DFT results

Mg2LaHgP3 (space group P63/mmc), +2.4% uniaxial strain along [11-20] | DFT-PBEsol | a-axis lattice constant 4.243 angstrom | c 20.98 angstrom | crystal density 4.804 g cm⁻³ | mean nearest-neighbor separation 2.608 angstrom | minimum first-shell distance around La 2.958 angstrom | longest La bond length in the first coordination shell 2.996 angstrom
CuIn2 (space group P4/nmm) | mBEEF (remark: doubtful: it includes the strain energy of another functional's geometry) | E_f 0.03 eV atom⁻¹
Cs₂K₃NaH₄Cl₂ (space group C2) | PET-MAD-S 1.6+D3(BJ) (machine-learned potential) (remark: without LO-TO splitting) | ω_max(Γ) 928 1/cm
Y₆SnSiC₂ (space group Fm3̄m) | DFT (LDA) | E_f -0.65 eV atom⁻¹